Computed values

At the DFT-HSE06 level, the (11-20) ScZrSnC surface in P-6m2 (8.3-Å-thick slab) shows a theoretical band gap of 0.00 eV.
At the DFT-HSE06 level, the (110) surface of rutile (TiO2) (9.8-Å-thick slab) shows a theoretical smallest direct gap of 2.821 eV. In experiments on bulk TiO2 (rutile, P42/mnm), the smallest direct gap is 3.2 eV.
At the PBEsol+DMFT level, substitutional cobalt on the germanium site (CoGe) in FeGe2 in I4/mcm (1 in every 16 substituted) shows a largest lasting moment of a d shell in the paramagnet of 1.040 μB and a largest instantaneous moment of a d shell of 1.926 μB.
At the AM05 level, the neutral hydrogen interstitial (H_i) in SrPtSb in P-6m2 (24-atom supercell) shows a density of states within about 0.4 eV of the Fermi level of 0.489 states/eV per atom.
At the DFT-PBEsol level, the (10-10) Ru2IrO6 surface in P-3m1 (11.9-Å-thick slab) shows a density of states within about 0.2 eV of the Fermi level of 0.435 states/eV per atom.
At the DFT-HSE06 level, Sc3VO6 in R-3 shows a theoretical gap between filled and empty levels of 2.929 eV and a largest spin moment on one atom of 1.836 μB.
According to DFT-PBEsol, the (100) La3Ir surface in Pnma (3.7-Å-thick slab) has a work function of 2.63 eV.
According to r²SCAN+SOC, a neutral hafnium vacancy (VHf) in a sheet of Hf2ZrS2Se4 (27-atom cell, chemical potentials of the pure elements) (remark: doubtful: it includes the strain energy of another functional's geometry) has a defect formation energy of 8.26 eV.
At the DFT-r2SCAN level, substitutional lanthanum on the yttrium site (LaY) (15-fold site) in Y2Co12P7 in P-6 (1 in every 4 substituted) shows a density of states within about 0.4 eV of the Fermi level of 0.425 states/eV per atom, a spin polarisation near the Fermi level of 14.46 %, a net spin moment of the cell of 18.36 μB and a largest spin moment on one atom of 1.458 μB.
At the DFT-PBEsol level, substitutional bromine on the selenium site (BrSe) in a sheet of ordered GeSe0.5Te0.5 (doped with 25% bromine, biaxially strained in-plane by +0.75%) shows a height between the outermost atoms of 2.859 Å, a mean distance from the doped site to its 3 nearest neighbours of 3.007 Å and a change in area per atom of 0.000 %.
At the DFT-HSE06 level, a neutral Pd-on-Mg antisite in MgPd4Zn3 in P4/mmm (32-atom cell, from the pure elements) (remark: doubtful: it includes the strain energy of another functional's geometry) shows a defect formation energy of 0.97 eV.
According to DFT-r2SCAN, YPt2Cu in I4/mmm has a density of states within about 0.4 eV of the Fermi level of 0.319 states/eV per atom.
At the r²SCAN+D3(BJ) level, substitutional ruthenium on the titanium site (RuTi) in ZrGa2-type TiAl2 (1 in every 12 substituted) (remark: doubtful: it includes the strain energy of another functional's geometry) shows a substitution energy of 0.42 eV.
According to DFT-r2SCAN, Pd substituting for Nb in NbIr in P4/mmm (1 in 16) (remark: doubtful) has a substitution energy of 0.42 eV.
According to HISS, CrFe2Pd8 in C2/m (remark: not the ground state) has a theoretical band gap of 0.00 eV.
At the DFT-HSE06 level, the (001) K2IrCl2Br4 surface in C2/m (5.8-Å-thick slab) (remark: doubtful) shows an electron affinity of 5.65 eV.